Simulation summary

According to r2SCAN+rVV10, CrAmO6 [C2] has an oxygen 2p occupation number per atom of 4.4 and an occupied O 2p band centre relative to the VBM of -2.57 eV.

At the r2SCAN meta-GGA level, SnZn3Ir2Ca2 [Cm] (remark: metallic, and in good metals electrons carry most of the heat) shows a ratio of bulk modulus to shear modulus of 2.33, a compressional wave velocity of 3.44 km s⁻¹, a transverse sound velocity of 1.80 km s⁻¹, a mean sound velocity v_m of 2.01 km s⁻¹, a Debye temperature of 221 K and a theoretical minimum κ_L of 0.53 W/(m·K).

At the r2SCAN+U level, MoLa2CaO6 [P2_1/c] shows a shear modulus G of 59.7 GPa, a tensile modulus of 158 GPa, a lateral contraction ratio ν of 0.32, a density of 6.03 g/cm^3, a bulk modulus under hydrostatic loading of 146 GPa and an elastic anisotropy index Aᵁ of 0.24.

At the r2SCAN meta-GGA level, Ir2La4S [C2/m] shows a lanthanum 5d occupation number per atom of 2.0, a centre of gravity of the occupied La 5d states with respect to the Fermi energy of -2.50 eV, a lanthanum 4f occupation number per atom of 0.2, a centre of gravity of the occupied La 4f states with respect to the Fermi energy of -2.39 eV, an iridium 5d occupation number per atom of 8.0 and a centre of gravity of the occupied Ir 5d states with respect to the Fermi energy of -2.64 eV.